the Cu vacancy on Al-terminated C2/m CuAl(110), ideal cut, lowest-energy termination, cell with β = 125°
functional: RPBE + transition-state theory with r²SCAN vibrations
remark: the same calculation in r2SCAN missed its lab check on pure metals' adatoms; its lowest form is Al vacancy plus Al on Cu's site; a lower path may exist; a lower form of the defect may exist; may depend on the cell's size; this ideal face wouldn't be stable in equilibrium; the path runs obliquely to this direction
log10 of the defect diffusivity along [1-10] in cm²/s at 300 °C: -12.0